DFT results

Formula, Space group, Case, Functional, Remark, a_iso(²⁷Al) [MHz], Axial part b of the aluminum-27 hyperfine interaction (A∥ = A_iso + 2b) [MHz]
2H-aluminium nitride, -, "vacancy–zinc complex (VAl–ZnAl), charge 0, spin 1, about Cs symmetry, nucleus: Al with 4 N at 1.85 to 1.90 Å, 4.66 Å from the atom with the most spin, mean of 2 alike", r2SCAN on HSE06 geometries, the ground state is unsure; may be spin-contaminated; the isotropic part lacks core polarization, 14.6, -0.55
alpha-aluminum(III) oxide, R-3c, "yttrium–germanium complex (YAl–GeAl), charge 0, spin 1/2, about C3 symmetry, nucleus: Al with 6 O at 1.84 to 1.99 Å, 3.49 Å from the atom with the most spin, mean of 3 alike", DD-PBE0 on HSE06 geometries, this charge is never the stable one; the isotropic part lacks core polarization, 3.82, 0.75